Computed values

According to r²SCAN+rVV10, NaAuBr4 (P21/c) has an in-plane effective electron mass m*_e,∥ of 1.2 m0, an n-type DOS effective mass of 1.1 m0, an effective conduction band density of states (300 K) of 3e+19 per cm³, a splitting between the lowest and second-lowest conduction bands of 0.53 eV, a hole eff. mass of 2.6 m0 and a hole eff. mass (in-plane) of 2.2 m0.
At the r²SCAN+rVV10 level, C28H32Cl2MnN8O2 (P-1) shows an in-plane effective electron mass m*_e,∥ of 5.9 m0, an n-type DOS effective mass of 3.1 m0, an effective conduction band density of states (300 K) of 1.4e+20 per cm³, a ΔE to next CB (same spin) of 0.13 eV, an energy separation to the opposite-spin conduction band minimum of 0.02 eV and a DOS effective mass m*_DOS (holes) of 12 m0.
According to r²SCAN+rVV10, USnS4 (C2/m) has an in-plane effective electron mass m*_e,∥ of 2.9 m0, an n-type DOS effective mass of 9.4 m0, an effective conduction band density of states (300 K) of 7.2e+20 per cm³, a splitting between the lowest and second-lowest conduction bands of 0.00 eV, a hole eff. mass of 1.7 m0 and a hole eff. mass (in-plane) of 1.2 m0.
According to r²SCAN+rVV10, C3H6Br2Cu2N6 (P21/m) has an in-plane effective electron mass m*_e,∥ of 0.62 m0, an n-type DOS effective mass of 0.60 m0, an effective conduction band density of states (300 K) of 1.2e+19 per cm³, a splitting between the lowest and second-lowest conduction bands of 0.19 eV, a hole eff. mass of 11 m0 and a hole eff. mass (in-plane) of 7.6 m0.
According to r²SCAN+rVV10, Ba(PF6)2 (P1) has an in-plane effective electron mass m*_e,∥ of 0.66 m0, an n-type DOS effective mass of 0.73 m0, an effective conduction band density of states (300 K) of 1.6e+19 per cm³, a splitting between the lowest and second-lowest conduction bands of 1.18 eV, a hole eff. mass of 48 m0 and a DOS effective mass m*_DOS (holes) of 31 m0.
According to r²SCAN+rVV10, Sb4(P2Se6)3 (P21/c) has an in-plane effective electron mass m*_e,∥ of 0.74 m0, an n-type DOS effective mass of 1.6 m0, an effective conduction band density of states (300 K) of 5.1e+19 per cm³, a splitting between the lowest and second-lowest conduction bands of 0.00 eV, a hole eff. mass of 2.1 m0 and a hole eff. mass (in-plane) of 1.9 m0.
At the r²SCAN+rVV10 level, ZnSbI (Cmcm) shows an in-plane effective electron mass m*_e,∥ of 0.18 m0, an n-type DOS effective mass of 0.24 m0, an effective conduction band density of states (300 K) of 3e+18 per cm³, a splitting between the lowest and second-lowest conduction bands of 0.21 eV, a hole eff. mass of 0.31 m0 and a hole eff. mass (in-plane) of 0.23 m0.
At the r²SCAN+rVV10 level, MgInF3 (C2/m) shows an in-plane effective electron mass m*_e,∥ of 0.52 m0, an n-type DOS effective mass of 1.8 m0, an effective conduction band density of states (300 K) of 6.3e+19 per cm³, a splitting between the lowest and second-lowest conduction bands of 0.50 eV, a hole eff. mass of 1.5 m0 and a hole eff. mass (in-plane) of 1.1 m0.
According to r²SCAN+rVV10, ordered CaI0.5Cl1.5 (C2/m) has an in-plane effective electron mass m*_e,∥ of 0.84 m0, an n-type DOS effective mass of 2.1 m0, an effective conduction band density of states (300 K) of 7.7e+19 per cm³, a splitting between the lowest and second-lowest conduction bands of 0.09 eV, a hole eff. mass of 1.3 m0 and a hole eff. mass (in-plane) of 0.85 m0.
According to r²SCAN+U+rVV10, V2IBr3 (C2/m) has an in-plane effective electron mass m*_e,∥ of 1.7 m0, an n-type DOS effective mass of 4.7 m0, an effective conduction band density of states (300 K) of 2.5e+20 per cm³, a ΔE to next CB (same spin) of 0.03 eV, a hole eff. mass of 5.8 m0 and a hole eff. mass (in-plane) of 4.0 m0.
At the r²SCAN+rVV10 level, LiZnBr3 (P21/m) shows an in-plane effective electron mass m*_e,∥ of 0.36 m0, an n-type DOS effective mass of 0.39 m0, an effective conduction band density of states (300 K) of 6e+18 per cm³, a splitting between the lowest and second-lowest conduction bands of 0.48 eV, a hole eff. mass of 2.1 m0 and a hole eff. mass (in-plane) of 2.4 m0.
At the r²SCAN+rVV10 level, C4H5AgN4O3 (P21) shows an in-plane effective electron mass m*_e,∥ of 2.0 m0, an n-type DOS effective mass of 2.9 m0, an effective conduction band density of states (300 K) of 1.3e+20 per cm³, a splitting between the lowest and second-lowest conduction bands of 0.00 eV, a hole eff. mass of 2.8 m0 and a hole eff. mass (in-plane) of 1.9 m0.
At the r²SCAN+rVV10 level, C4H5ErN2O7S (P21/c) shows an in-plane effective electron mass m*_e,∥ of 15 m0, an n-type DOS effective mass of 8.8 m0, an effective conduction band density of states (300 K) of 6.5e+20 per cm³, a splitting between the lowest and second-lowest conduction bands of 0.00 eV, a hole eff. mass of 2.3 m0 and a hole eff. mass (in-plane) of 1.6 m0.
According to r²SCAN+rVV10, C4H14Cl4HgN2 (P21/c) has an in-plane effective electron mass m*_e,∥ of 0.87 m0, an n-type DOS effective mass of 1.1 m0, an effective conduction band density of states (300 K) of 2.9e+19 per cm³, a splitting between the lowest and second-lowest conduction bands of 1.64 eV, a hole eff. mass of 1.8 m0 and a hole eff. mass (in-plane) of 1.4 m0.
According to r²SCAN+rVV10, Ti(HPO4)2·H2O (P21/c) has an in-plane effective electron mass m*_e,∥ of 4.6 m0, an n-type DOS effective mass of 12 m0, an effective conduction band density of states (300 K) of 1.1e+21 per cm³, a splitting between the lowest and second-lowest conduction bands of 0.00 eV, a hole eff. mass of 8.8 m0 and a hole eff. mass (in-plane) of 6.1 m0.
According to r²SCAN+rVV10, ordered FeTe0.25Se0.75 (Amm2) has an in-plane effective electron mass m*_e,∥ of 2.4 m0, an n-type DOS effective mass of 5.4 m0, an effective conduction band density of states (300 K) of 3.2e+20 per cm³, a ΔE to next CB (same spin) of 0.01 eV, a hole eff. mass of 1.7 m0 and a hole eff. mass (in-plane) of 1.2 m0.